| compound | space group | case | functional | remark | surface energy [J/m2] |
|---|---|---|---|---|---|
| Na3Sr3Sb2Bi | P-62m | (10-10) surface, 14.2 Å film | r²SCAN+D4 | - | 0.7 |
| In$_{3}$Al$_{2}$As$_{4}$Sb(1 0 0) surface | Imm2, #44 | 8.5 Å film | HISS | doubtful: it includes the strain energy of another functional's geometry | 0.6 |